Calculated properties

At the r²SCAN level, RbNdW2O8 [C2/c, No. 15] shows a shear modulus of 45.7 GPa, a Young's modulus of 118 GPa, a Poisson ratio of 0.29, a density of 7.14 g/cm³, a hydrostatic bulk modulus of 93.1 GPa and a universal anisotropy index of 0.48.